Computed values

We ran r²SCAN with HSE06 band edges on a K dopant on a Ba site in tetragonal BaSr₂AlO₄F (#140) (in the growth environment that most promotes this defect) (remark: further charges may be stable) and found that its formation energy with Fermi level in mid gap is -1.09 eV. When a Ba-site vacancy in monoclinic BaHf(PO₄)₂ (#12) is calculated with r²SCAN with HSE06 band edges, the zero phonon line (electron capture at charge -1) is 4.73 eV, the relaxation energy (electron capture at charge -1) is 1.60 eV, the mean phonon energy (electron capture at charge -1) is 84 meV, the classical barrier to nonradiative capture (electron capture at charge -1) is 1.53 eV, the emission peak if radiative (electron capture at charge -1) is 3.13 eV and the emission width at 300 K (electron capture at charge -1) is 0.90 eV. When the (-113) surface of K4SnO4 (P-1) (ending in O over K, from the bulk band edges) is calculated with r2SCAN meta-GGA, the electron affinity is 1.43 eV. We ran r2SCAN meta-GGA on the (112̄1) face of trigonal Ba₃P₆O₆N₈ (#147) (outermost layer N, subsurface P, from the bulk band edges) and found that its electron affinity is 0.91 eV. We ran HSE06 hybrid DFT on O vacancy in rhombohedral LaAlO3 (R-3c) (remark: further charges may be stable) and found that its transition level above valence band (+2/+1) is 3.55 eV, its transition level below conduction band (+2/+1) is 1.89 eV, its transition level above valence band (+1/0) is 3.93 eV and its transition level below conduction band (+1/0) is 1.50 eV. When antisite Zn on the Ga sublattice in orthorhombic zinc gallium oxide (#74) (4e site at (0, 0.25, 0.63), most favorable growth conditions for the defect) is calculated with r²SCAN with HSE06 band edges (remark: further charges may be stable), the formation energy with Fermi level at valence band top (charge 0) is 1.43 eV and the formation energy with Fermi level at valence band top (charge -1) is 2.30 eV. We ran r²SCAN+rVV10 with HSE06 band edges on antisite Se on the Te sublattice in rhombohedral Ge₄Te₃Se (#160) (in the growth environment that most promotes this defect) and found that its formation energy with Fermi level at valence band top (charge 0) is 0.21 eV, its formation energy with Fermi level at valence band top (charge -1) is 1.09 eV and its formation energy with Fermi level at valence band top (charge -2) is 1.38 eV. We ran r2SCAN meta-GGA on the (101̄1) face of alpha-Na₂MgPb (outermost layer Na, subsurface NaMg) and found that its tensile surface stress averaged over directions is 0.3 N/m.